Calculated properties

PBEsol predicts that SrAu2Ga2Sn in P-3m1, No. 164 has a volume of 22.0 Å³ per atom.

LDA predicts that RuRh2Pd in P4/mmm, No. 123 has a density of states within about 0.2 eV of the Fermi level of 1.163 states/eV per atom and a mean Fermi velocity of 4.327 10⁵ m/s.

r2SCAN gives neutral Ca on the In site (CaIn) in Ca2InBi5 in I4/mmm, No. 139 (32-atom host supercell) a mean outward shift of the defect site's first shell of neighbours of 0.015 Å and a largest shift of a host atom of 0.202 Å.

SevenNet-l3i5 (machine-learned potential) predicts that the (0 1 0) surface of Mg3In2Ga in Cmmm, No. 65 (6.8 Å thin film) has a surface energy of 0.47 J/m².

r²SCAN+rVV10 predicts that Pd on the Cu site (PdCu) (site 1 of 3) in Co6NiCu3 in P3m1, No. 156 (11.1% Pd-doped) has a density of states within about 0.4 eV of the Fermi level of 0.717 states/eV per atom, a spin polarisation near the Fermi level of -61.85 %, a net spin moment of the cell of 34.88 μB and a largest spin moment on one atom of 1.953 μB.

HSE06 gives Ti on the W site (TiW) (site 1 of 2) in Ta3W2Mo2P7 in P3m1, No. 156 (sublattice concentration 1/6) a density of states within about 0.4 eV of the Fermi level of 0.297 states/eV per atom.

r2SCAN predicts that W on the Ba site (WBa) in trigonal barium silicide in P-3m1, No. 164 (sublattice concentration 1/9) has a density of states within about 0.4 eV of the Fermi level of 0.444 states/eV per atom.

vdW-DF2 gives Y2RuF2 in I4/mmm, No. 139 (remark: doubtful: it includes the strain energy of another functional's geometry) a formation energy of -2.54 eV per atom.